Calculations on In4Al3Sb7 (space group R3m) (R3m order with 14% unlike pairs) with DFT-PBEsol yield a formation energy of -0.07 eV/atom. With SevenNet-0 (machine-learned potential), we obtain for Zr6FeBi2 (space group P-62m, No. 189) a formation energy of -0.34 eV/atom.